First-principles data

Hg4SiGe3 (R3m) | MS0 | formation energy from the elements: 0.23 eV/atom
VMo2C (No. 194), in the unit cell of Ti2VC | HSE | calculated electronic band gap: 0.00 eV